gaseous SiH(OEt)3, name: triethoxysilane by G0W0@ωB97X-D3(BJ)//ωB97X-D3(BJ) → binding energy of occupied level 7, counted from the highest, with levels of like energy grouped 13.5 eV, binding energy of occupied level 8, counted from the highest, with levels of like energy grouped 13.7 eV, binding energy of occupied level 9, counted from the highest, with levels of like energy grouped 14.2 eV, binding energy of occupied level 10, counted from the highest, with levels of like energy grouped 14.6 eV, binding energy of occupied level 11, counted from the highest, with levels of like energy grouped 14.9 eV, binding energy of occupied level 12, counted from the highest, with levels of like energy grouped 15.8 eV
hydroxylated monoclinic HfO2(001) slab carrying 7.6 bridging OH groups per square nanometer, band of the Hf-Cl stretch of Cl bonded to Hf (mixed with the Hf-O stretch of OH bonded to two Hf; one mode per cell) at the reacting site before the step O-H* + (O)2HfCl2* → (O)3HfCl* + HCl (earlier: HfCl4 binds at O-H and loses Cl as HCl, then the grafted group loses Cl as HCl to another O-H; one surface proton had also moved), supercell cross-section 1.1 nm² by PBEsol (remark: not checked against measurements; less sure, as it couples to atoms that were held) → infrared intensity per cell for polarization perpendicular to the surface 15 km/mol